Compound & Case & Functional & Remark & Shortest C-Ni distance from the solute [Å] & Shortest C-Al distance from the solute [Å] & Bader charge of the C solute [e] & Hirshfeld magnetic moment of the C solute [μB] & Voronoi volume of the C solute [Å³] \\
\hline
interstitial C at the coincidence interface of NiAl(110) with two sheets of graphene & most stable site, one solute atom per 1.04 nm², matched at 9:20 surface cells, rotated by 30°, graphene strained by 0.8% and -1.2% & r²SCAN+rVV10 & an idealized interface, with no sites tried inside the graphene & 1.79 & 2.05 & -1.91 & 0.00 & 11.4 \\